* hydroxylated (101) surface of α-cristobalite SiO2, 4.9 OH nm⁻², all single silanols, reaction O-SiCl3* + H2O + H2O → O-SiCl2(OH)* + HCl + H2O (co-reactant's ligand exchange; following O-H* + SiCl4 → O-SiCl3* + HCl; the grafted Si is bonded to one O of the surface), surface cell area 1.63 nm²: ωB97M-V//r2SCAN+rVV10 with a CCSD(T) cluster correction (remark: not checked against measurements) pre-reaction co-adsorption energy of both molecules, negative for binding -1.36 eV, E(separated products) − E(separated reactants) -0.15 eV, reaction energy ΔE, separated reactants → adsorbed products (before desorption) -0.96 eV, energy required to desorb both gaseous products 0.81 eV